Crystal & Space group & Case & Functional & Remark & Substitutional energy [eV] \\
\hline
Y6Sb2As3Te & P-1 & W incorporated on the Sb sublattice, 1 in 6 & r2SCAN & - & 7.48 \\
TaS2 & R-3m & Au substituting for Ta, 1 in 8 & PET-OMAD-S (machine-learned potential) & doubtful: it includes the strain energy of another functional's geometry & 4.45 \\
Nb5Se4 & I4/m & Co incorporated on the Nb sublattice (12-fold site), 1 in 15 & r2SCAN+rVV10 & - & 1.16 \\
enargite-type Cu3PSe4 & - & Te incorporated on the Cu sublattice (site 2 of 2), 1 in 12 & r2SCAN+rVV10 & doubtful: it includes the strain energy of another functional's geometry & 2.31 \\
ordered Si0.5Ge0.5 & Pmm2 & Co incorporated on the Si sublattice (site 3 of 5), 1 in 16 & LDA & doubtful: it includes the strain energy of another functional's geometry & 1.31 \\
rock-salt SnSe & - & Li incorporated on the Sn sublattice, 1 in 16 & SevenNet-l3i5 (machine-learned potential) & - & -1.34 \\
Mo3Al8 & C2/m & Ag incorporated on the Al sublattice (site 4 of 4), 1 in 24 & optB88-vdW & doubtful: it includes the strain energy of another functional's geometry & 2.08 \\
L11 PtCu & R-3m & Ag substituting for Pt, 1 in 16 & MACE-MPA-0 (machine-learned potential) & - & 0.81 \\
Ta5Si3 & Fmmm & Ni incorporated on the Si sublattice (9-fold site), 1 in 12 & HSE06 & doubtful & 0.64 \\
AgInTe2 & I-42d & Sb substituting for Ag, 1 in 8 & r2SCAN+SOC & doubtful: it includes the strain energy of another functional's geometry & 2.78 \\
CaCoSb2 & P4/nmm & Au incorporated on the Co sublattice, 1 in 8 & r2SCAN+rVV10 & doubtful: it includes the strain energy of another functional's geometry & -0.36 \\
TiMoC2 & R-3m & Pb incorporated on the Mo sublattice, 1 in 7 & PBEsol & - & 7.07 \\
RhPdGa & I4mm & Cd incorporated on the Pd sublattice, 1 in 9 & PBEsol & - & 0.46 \\
Rb3MgH5 & I4/mcm & K incorporated on the Rb sublattice (8-fold site), 1 in 12 & LDA & doubtful: it includes the strain energy of another functional's geometry & -0.02 \\
La2Zn3Ge & Pmm2 & Cd incorporated on the Zn sublattice (next to 2 Ge and 1 Zn), 1 in 12 & HSE06 & - & 0.31 \\
CsBeBr3 & R3m & Se substituting for Br, 1 in 27 & r2SCAN & - & 2.52 \\
RhTe6I3 & R-3c & Ir incorporated on the Rh sublattice, 1 in 4 & MACE-MPA-0 (machine-learned potential) & doubtful: it includes the strain energy of another functional's geometry & 0.33 \\
ZrMo2VS8 & Imm2 & W substituting for Mo, 1 in 4 & r2SCAN & doubtful: it includes the strain energy of another functional's geometry & 0.19 \\
ordered CdS0.25Se0.75 & Pmm2 & As incorporated on the S sublattice, 1 in 4 & PBEsol+D3 & doubtful: it includes the strain energy of another functional's geometry & 2.56 \\
ScBi2SbTe6 & Pm & As incorporated on the Te sublattice (site 1 of 6), 1 in 24 & r2SCAN+D3(BJ)-ATM & doubtful: it includes the strain energy of another functional's geometry & 1.13 \\
Co2Al3 & I4/mmm & Mn substituting for Co, 1 in 10 & SevenNet-l3i5 (machine-learned potential) & - & 0.64 \\
Fr2ZnTe2 & C2/c & Bi incorporated on the Te sublattice, 1 in 12 & r2SCAN+D3(BJ)-ATM & - & 2.23 \\
SrPdGe3 & I4mm & Cu incorporated on the Pd sublattice, 1 in 5 & PET-OMAD-S (machine-learned potential) & - & 1.11 \\
CaPdF4 & I4/mcm & Sc incorporated on the Ca sublattice, 1 in 4 & r2SCAN+rVV10 & - & -0.49 \\
TaPd2 & Immm & Ti incorporated on the Pd sublattice, 1 in 18 & r2SCAN+rVV10 & doubtful: it includes the strain energy of another functional's geometry & 1.09 \\
In5P2AsSb2 & I-4m2 & Sn incorporated on the In sublattice (next to 2 P and 2 Sb), 1 in 25 & PET-OMAD-S (machine-learned potential) & - & 0.30 \\
Ag2ZnI4 & Pmn21 & Hg incorporated on the Zn sublattice, 1 in 4 & r2SCAN & - & 1.04 \\
Zr5Al2Sb & Fmmm & Sn incorporated on the Sb sublattice, 1 in 4 & r2SCAN & - & 0.77 \\
double perovskite La2NiRuO6 & - & Sb incorporated on the Ni sublattice, 1 in 4 & BEEF-vdW & doubtful: it includes the strain energy of another functional's geometry & 0.17 \\
Ba5Co5O14 & P-3m1 & La incorporated on the Ba sublattice (6-fold site), 1 in 5 & PBEsol & - & -1.87 \\
CuCNS & P63mc & Bi incorporated on the S sublattice, 1 in 8 & BLYP & doubtful: it includes the strain energy of another functional's geometry & 1.92 \\
Y3Sc2InN6 & Cm & Pb incorporated on the Y sublattice (site 2 of 3), 1 in 6 & HSE06 & doubtful: it includes the strain energy of another functional's geometry & 6.61 \\